crystal & symmetry & theory & average DOS within approximately ±0.2 eV of the Fermi level [states/eV per atom] \\
\hline
P$_2$Te & P4/nmm & LDA & 0.373 \\